Formula; System; Functional; Se 4p component of the MO emptied upon vertical ionization [%]; r_rms (ionized orbital, vertical ionization) [Å]
gaseous Se(tBu)2; name: bis(tert-butyl)selenium; ωB97M-V//ωB97X-D3(BJ); 92; 1.6